| Crystal | Space group | System | Method | Remark | Result |
|---|---|---|---|---|---|
| Na3Ag3W2O6F6 | No. 148 | electron self-trapping | r2SCAN | - | stabilisation energy of the self-trapped state 0.44 eV; energy level below the conduction band minimum 1.40 eV; distortion energy E_dist 0.96 eV |
| rhombohedral perovskite LaAlO3 | - | Sr_La-N_O pair | HSE06 | the host may rearrange around N_O–Sr_La(+1); the host may rearrange around N_O(+2) | complex binding energy (N_O²⁺ + Sr_La⁻ → (N_O–Sr_La)⁺, energy cost of separating the pair) 0.45 eV |